DFT results

At the B2GP-PLYP-D3(BJ)//ωB97X-D3(BJ) level, gaseous RhCl3⁻ (quartet, anion of: rhodium trichloride) (remark: a ground state's spin is unsure) shows a doublet–quartet electronic energy gap (E<sub>D</sub> − E<sub>Q</sub>) of 0.08 eV.

According to HSE06 on r²SCAN geometries, a Zn atom (bonded to 4 O; 2.76 Å from the defect) at an O vacancy holding one H (charge +1; as H on metal; the missing O was bonded to 2 In and 2 Zn; nearest metals Zn at 2.0 Å, In at 2.3 Å, Zn at 2.4 Å, In at 2.5 Å and Zn at 2.9 Å) in amorphous phase of In-Ga-Zn-O with 5:1:6 cation stoichiometry (remark: such values missed their lab check; a learned potential made the glass) has a nuclear quadrupole coupling constant C_Q of ⁶⁷Zn of 27.1 MHz.

According to RPBE on rescaled r²SCAN geometries, cleavage through a sheet of Ru on Cu sites in the (111) plane of Cu in Fm-3m (4.52 Ru per nm² or 1 per 4 primitive cells of the plane, neutral cell, cut between atomic planes 2.06 Å apart) (remark: not checked against measurements) has a change in unrelaxed cleavage energy per Ru atom with respect to the pristine crystal of 0.43 eV, a rigid-block cohesive strength estimated at the separation of maximum traction in r2SCAN of 20.1 GPa and a relative change in cohesive strength vs. the pure crystal (estimated at the r2SCAN peak-stress separation) of 15.7 %.

At the transition-state theory on r²SCAN+rVV10 level, pentakis(dimethylamido)tantalum adsorbed on amorphous SiO<sub>2</sub> with 4.1 OH/nm² (lateral cell area: 1.45 nm²) (remark: not checked against measurements; one patch of a glass that a learned potential made; the slab has a lower form) shows an Arrhenius desorption activation energy of the intact molecule at 250 °C of 1.17 eV, a log10 of the prefactor of molecular desorption in s⁻¹ at 250 °C of 19.8, a lg(k<sub>des</sub>/s⁻¹), molecular desorption, T = 150 °C of 5.8, a lg(k<sub>des</sub>/s⁻¹), molecular desorption, T = 250 °C of 8.5, a lg(k<sub>des</sub>/s⁻¹), molecular desorption, T = 350 °C of 10.3 and a lg(k<sub>des</sub>/s⁻¹), molecular desorption, T = 450 °C of 11.6.

According to HSE06, a H-on-O substitution (HO) in monoclinic HfO<sub>2</sub> (4e site, 3 Hf + 1 O neighbors, mean distance 2.19 Å) (remark: a charge may not be stable; this method missed its lab check on levels) has a spectral width of the emission at T = 300 K (h⁺ capture, initial q = 0) of 0.66 eV.

At the transition-state theory on HSE06-D3(BJ)//r²SCAN+rVV10 level, H2O adsorbed on a full inhibitor layer of aniline (bound by aniline + OH* → C6H6N* + H2O; 4.5 per nm²) on amorphous Al<sub>2</sub>O<sub>3</sub> with 7.2 OH/nm² (1.11 nm² supercell, gas pressure 10 Pa) (remark: r2SCAN+rVV10 missed its lab check on layers' densities and losses; one patch of a glass that a learned potential made; the slab has a lower form) shows a lg θ<sub>eq</sub> for molecular adsorption at 250 °C, with no reactions considered of -4.9.

At the PBEsol level, S at a Σ = 7 (321)[-111] symmetric tilt boundary in BCC Mo (0.93 nm² per solute atom) (remark: the same calculation in r2SCAN missed its lab check) shows a minimum segregation energy over all sites, relative to a substitutional site in bulk Mo (negative if bound) of -2.17 eV.

At the transition-state theory on rev-vdW-DF2//r²SCAN+rVV10 level, the reaction PhNMe2 → C8H10N* + H* (by C-H scission, with the H going to the surface's N; PhNMe2 = N,N-dimethylaniline) on bare TiN(100) (1.16 nm² cell, gas at 10 Pa) (remark: this method missed its lab check on sticking probabilities; with estimated vibrations) shows a log10 k<sub>fwd</sub> (k<sub>fwd</sub> in s⁻¹, adsorbed reactant) at 250 °C of 0.4.

At the LC-ωPBE-D3(BJ)/SMD//B3LYP-D4 level, aqueous-phase scission of the silicon–oxygen bond in Si(OH)<sub>2</sub>F-OSiH<sub>3</sub> (a molecular model for SiO<sub>2</sub>) by HF (no further explicit waters, etchant at 1 mol/L, associative path) (remark: this method missed its lab check; the change with temperature is unreliable) shows a decadic logarithm of the Eyring–Polanyi rate per bond in s⁻¹ at 80 °C with etchant at 1 mol dm⁻³ of -2.0.

At the LDA level, wurtzite GaN co-doped with Zn (25% of cation sites) and Zr (25% of cation sites) (fully relaxed, single Ga<sub>24</sub>Zn<sub>12</sub>Zr<sub>12</sub>N<sub>48</sub> SQS) (remark: not checked against measurements) shows a basal-plane static dielectric constant at fixed strain of 12.38 and an ε<sub>33</sub>^S (static) of 22.99.

According to PBEsol on rescaled r²SCAN geometries, cleavage along a (0001) plane decorated with F interstitials in hexagonal Ru in P6<sub>3</sub>/mmc, No. 194 (fluorine sheet concentration 3.95/nm², equivalent to 1 in every 4 primitive planar cells, neutral supercell, split at an interlayer distance of 2.13 Å) (remark: not checked against measurements) has a relaxed ΔW<sub>sep</sub> per F atom (bulk-to-surface E<sub>seg</sub>, negative if embrittling) of -6.22 eV, a relative shift of the relaxed separation work from the pure-crystal value of -64.8 % and an energy per unit cross-sectional area to cleave into two relaxed surfaces of 2.15 J/m².

According to HSE06 on r²SCAN geometries, an O atom (bonded to 1 In, 1 Ga and 2 Zn at 1.87 to 2.23 Å) in amorphous phase of In-Ga-Zn-O with 1:1:4 cation stoichiometry (undefected host, quenched structure no. 3) (remark: such values missed their lab check; a learned potential made the glass) has a ¹⁷O quadrupole coupling C_Q (eQV_zz/h) of 2.76 MHz.